Computed values

## Hf4MoTa5Si6 (P3)
DFT (PBEsol) results
cell volume per atom: 16.5 Å³ per atom

## Fe2SeO6 (P321)
PBE+U results
magnetic moment: 0.00 μ_B/atom

## rhombohedral MgCdZn3Se5 (No. 160)
DFT-LDA results
remark: doubtful: it includes the strain energy of another functional's geometry
formation energy: -0.71 eV per atom

## rhombohedral NaInO2 (No. 166)
DFT (PBEsol) results
cell volume per atom: 12.5 Å³ per atom

## triclinic SbAsNb2O8 (No. 1)
DFT (PBEsol) results
cell volume per atom: 12.9 Å³ per atom

## orthorhombic Ni6GaBi (No. 25), biaxial ε∥ = +3%, (010) plane
DFT-LDA results
remark: doubtful
density of states N(E) averaged over approximately EF ± 0.2 eV: 0.903 states/eV per atom

## Zn4AlVO8 (P2/m), +2.4% uniaxial strain along [001], other dimensions held
DFT (PBE) results
ΔE vs. the undeformed cell: 3.420 meV/atom
stress along the uniaxial loading direction (positive for tension): 5.121 GPa

## tetragonal TeSe2 (No. 96)
SCAN results
calculated electronic band gap: 0.63 eV

## monoclinic Sn7GeO8 (No. 8)
vdW-DF-C09 results
remark: doubtful: it relaxed to a cell whose proportions differ from the given one's by over 8%
cell volume per atom: 16.6 Å³ per atom

## spinel V3O4, biaxial ε∥ = +2.4%, (001) plane
DFT-LDA results
magnetic moment: 0.53 μ_B/atom

## cubic Laves phase LaAl2 (Fd-3m)
WC results
density of states N(E) averaged over approximately EF ± 0.2 eV: 0.652 states/eV per atom

## cubic LiAgGa2 (No. 225), keeping the LiPdGa2 lattice
DFT (PBE) results
calculated electronic band gap: 0.00 eV